Crystal	Symmetry	Case	Theory	Result
LaY₂In	Pmm2, orthorhombic	-	HSE06	density of states within about 0.2 eV of the Fermi energy 1.009 states/eV per atom; mean Fermi speed 2.825 10⁵ m/s
Zr₂ZnIn	Pmmm, orthorhombic	-	GAM	V/N 21 Å3/atom
HfZrSi₂O₈	I4̄, tetragonal	-1.2% (001) biaxial strain	r2SCAN	lattice strain perpendicular to the (001) planes 1.135 %
ordered Mo₀.₅W₀.₅Ge₂	Cmmm, orthorhombic	pressurized to 9 GPa	SCAN+rVV10	density of states within about 0.2 eV of the Fermi energy 0.143 states/eV per atom